DFT results

## Sc2TiPd (P4/mmm)
GGA-PBEsol results
formation energy: -0.37 eV/atom

## ordered Cd₀.₅Hg₀.₅S (R3m)
SevenNet-l3i5 (machine-learned potential) results
volume: 26.7 Å³/atom

## Sr2Rh4CuSb3 (P-4m2)
PBEsol+DMFT results
largest lasting moment of a d shell in the paramagnet: 0.104 μB
largest instantaneous moment of a d shell: 1.155 μB
mass enhancement of the quasiparticles: 1.094

## C2 P1 Si1 Ta4 (P-6m2)
PET-OMat-S (machine-learned potential) results
elastic constant C44: 173.2 GPa
Poisson's ratio (Hill average): 0.271
longitudinal speed of sound in a polycrystal: 5.529 km/s
transverse speed of sound in a polycrystal: 3.099 km/s
elastic Debye temperature: 428.8 K

## Au2 Pd6 V1 (C2/m)
HSE06 hybrid DFT results
calculated band gap: 0.00 eV

## C₇H₅Br₂NO₂ (P-1), uniaxially strained by +3% along [001], zero transverse strain
r²SCAN+D3(BJ) results
remark: doubtful
electron effective mass: 6.00 m_e

## Ag2 O3 (Fdd2), +2.25% shear deformation between [010] and [001]
HSE06 hybrid DFT results
calculated band gap: 1.90 eV

## Sc1 Zr8 (P6/mmm)
r2SCAN meta-GGA results
volume: 23.1 Å³/atom

## Pt1 S3 Se1 Sn1 (Pm)
evGW0@r²SCAN results
calculated band gap: 1.85 eV

## Cu1 Gd1 S1 Te1 (R-3m), +0.5% strain applied along the [0001] axis
GGA-PBEsol results
volume: 23.1 Å³/atom

## Ag1 Au1 Ni6 (P4/mmm), spin-paired calculation
GGA-PBEsol results
volume: 12.0 Å³/atom

## Pt4Cd3Al (I4/mmm)
r2SCAN meta-GGA results
remark: doubtful
lattice constant c: 15.05 Å

## S2 Sn1, two-dimensional crystal
DFT-LDA results
mean in-plane Young's modulus of the sheet: 73.43 N/m

## Sr3Li2Fe2O5Se2 (I4/mmm)
PET-OMat-S (machine-learned potential) results
lowest optical phonon at the zone centre (negative if imaginary): 57.43 cm⁻¹

## Hg5 Mg1 Te6 (P3m1), +1% strain applied along the [11-20] axis
HSE06 hybrid DFT results
calculated smallest direct gap: 0.218 eV

## Mg2 Pb3 S3 Se2 (Imm2), pressure: 8 GPa
HSE06 hybrid DFT results
volume: 21.7 Å³/atom